Calculated properties

Ge2Te5 [C2/m], +5.4% shear strain between [100] and [010] by r2SCAN -> energy relative to the unstrained cell 4.032 meV/atom, shear stress 0.716 GPa
CdO [Fm-3m], +1.5% uniaxial strain along [001] by r2SCAN -> energy relative to the unstrained cell 1.214 meV/atom, uniaxial stress, positive in tension 2.059 GPa